First-principles data

Q: What does r²SCAN+rVV10 give for aniline adsorbed on a-SiO₂ with 4.1 F/nm² (supercell area of 1.45 nm²) (remark: one patch of a glass that a learned potential made; the slab has a lower form)?
A: The nearest-neighbour distance from the molecule's H to surface F is 2.26 angstrom and the Bader charge of the adsorbate is 0.04 e.